chromium potassium sulfate (KCr(SO$_{4}$)$_{2}$) [P$\bar{3}$] by r2SCAN+U fit to orders → magnon bandwidth from energy mapping 2 meV, θ$_{CW}$ (fit to energies of magnetic configurations) 9 K, spin-wave stiffness D from energy mapping 1 meV Å²
cerium fluorosulfide (CeSF) [P4/nmm] by PBE → mass density 5.73 g/cm3, ΔE vs. competing phases -27 meV per atom, cohesion energy 5.79 eV/atom, D(E$_{F}$) 0.93 per eV per atom; vs experiment: density 5.67 g/cm³ (tetragonal PbFCl type, X-ray density)
FeLi$_{3}$O$_{4}$ [P2/c] by r²SCAN → magnetization μ_0M (r2SCAN) 0.00 T
actinium oxychloride (AcOCl) [P4/nmm] by rev-vdW-DF2 → ΔE$_{f}$ -3.38 eV/atom
Mo$_{2}$Fe$_{3}$Li$_{3}$O$_{12}$ [I$\bar{4}$m2] by r2SCAN+U → mass density 4.45 g/cm3, ΔE vs. competing phases 141 meV per atom, D(E$_{F}$) 0.07 per eV per atom
Ba2MnFeO6 [R-3m] by r2SCAN+U → ΔE$_{f}$ -2.37 eV/atom
Pt$_{5}$Co$_{3}$Mn$_{8}$ [Pm$\bar{3}$m] by r²SCAN → maximum local moment m$_{max}$ 3.76 Bohr magnetons, magnetization 1.95 T, Fermi-level spin polarization magnitude 76 %, energy gain of the FM state over the most stable alternative spin configuration 109 meV per magnetic atom
Be$_{4}$Gd$_{7}$LaO$_{16}$ [P1] by r²SCAN (remark: the magnetic order is undecided) → maximum local moment m$_{max}$ 6.87 Bohr magnetons, magnetization 0.25 T, energy gain of the FM state over the most stable alternative spin configuration -2 meV per magnetic atom
Na3Mn2GeP [P4mm] by PBE → net magnetization 0.00 μB/atom
Hf$_{2}$LaTlS$_{6}$ [C2/m] by r²SCAN → volume 29.7 A^3/atom
LiCrO3F [P63mc] by r2SCAN+rVV10 → ΔE$_{f}$ -2.13 eV/atom
V$_{2}$FeO$_{6}$ [C2/m] by r2SCAN+U → ΔE$_{f}$ -2.19 eV/atom; vs experiment: V2FeO6 (phase not stated): formation enthalpy -1899 kJ/mol (298 K)
MoMn2Co3As3 [Imm2] by r²SCAN → ΔE$_{f}$ -0.25 eV/atom
Cs2Sc2SnS6 [P-31m] by PBE → mass density 3.54 g/cm3, ΔE vs. competing phases 40 meV per atom, cohesion energy 4.21 eV/atom
RhAsTe [Pmn2$_{1}$] by r²SCAN → net magnetization 0.00 μB/atom
Be11CP6 [R3] by r2SCAN+rVV10 → net magnetization 0.00 μB/atom
MgLi$_{2}$Ge [Fm$\bar{3}$m] by r²SCAN → mass density 2.94 g/cm3, ΔE vs. competing phases 86 meV per atom, cohesion energy 2.48 eV/atom, D(E$_{F}$) 0.17 per eV per atom
NaH$_{2}$PO$_{4}$·H$_{2}$O [Pna2$_{1}$] by r²SCAN → mass density 2.11 g/cm3, ΔE vs. competing phases 1 meV per atom, cohesion energy 4.23 eV/atom; vs experiment: density 2.04 g/cm³ (given as specific gravity)
GeRuO$_{4}$ [I4$_{1}$md] by r²SCAN → net magnetization 0.00 μB/atom
Be$_{3}$Nb [R$\bar{3}$m] by r²SCAN → ΔE$_{f}$ -0.26 eV/atom
CaBaP$_{2}$S$_{6}$ [P$\bar{1}$] by PBE → net magnetization 0.00 μB/atom
Ti$_{4}$Au$_{2}$N$_{3}$ [P$\bar{3}$m1] by r²SCAN → calculated VBM–CBM gap 0.00 eV
InAu$_{2}$Ba [Cmcm] by PBE → mass density 9.73 g/cm3, ΔE vs. competing phases 97 meV per atom, cohesion energy 3.12 eV/atom, D(E$_{F}$) 0.53 per eV per atom
V$_{2}$PO$_{4}$F [Cc] by r²SCAN → mass density 3.74 g/cm3, cohesion energy 5.44 eV/atom
As$_{2}$Se$_{2}$S [P2$_{1}$/m] by diffusion Monte Carlo on cohesion (with LDA's fixed nodes) → cohesive energy E$_{coh}$ from diffusion quantum Monte Carlo 2.78 eV/atom
FeOHF$_{2}$ [I4$_{1}$/amd] by r2SCAN+U → ΔE$_{f}$ -2.00 eV/atom
BaAl2O4 [Ama2] by r²SCAN → calculated VBM–CBM gap 4.54 eV; vs experiment: BaAl2O4 (P63): band gap 5.8 eV (approximate)
(C$_{4}$H$_{14}$N$_{2}$)(ClO$_{4}$)$_{2}$ [C2/m] by r2SCAN+D4 → ΔE$_{f}$ -0.29 eV/atom
Zr6SiI12 [R-3] by HSE06 → calculated lowest direct bandgap 0.36 eV
CuK$_{2}$XeO$_{6}$ [C2/m] by r²SCAN → calculated lowest direct bandgap 1.76 eV
Mn$_{2}$LuSi$_{2}$C [P4/mmm] by r²SCAN → volume 13.3 A^3/atom
Ba$_{2}$O$_{3}$ [P4/mmm] by HSE06 → calculated VBM–CBM gap 2.36 eV